DFT results

According to r2SCAN, Hf3CdN (Pm-3m) has a G of 71 GPa and an E-modulus of 185 GPa.

At the r²SCAN+rVV10 level, a KNa3Ga4Te6(10-1) slab (C2/m, monoclinic) shows a γ_surf of 0.37 J m-2.

At the r2SCAN level, Sc5Sb4S (I4/m) shows a bulk modulus B_0 of 75 GPa.

At the r2SCAN level, TiVI6 (P-31m, trigonal) shows a G of 5 GPa and an E-modulus of 13 GPa.

At the r2SCAN level, BaGe3O4 (P-62c, hexagonal) shows a net magnetization of 0.00 Bohr magnetons per atom.

According to HSE06, In3SnO6 (R-3) has a formation enthalpy of -1.48 eV per atom.

At the r2SCAN level, Cu16RuMo7O32 (P1, triclinic) shows a ρ of 5.29 g/cm^3, a formation energy with respect to competing phases of 60 meV per atom and a cohesive energy (E_coh) of 4.85 eV per atom.

According to HSE06, KCu3Te2 (C2/m, monoclinic) has a computed E_g of 1.12 eV.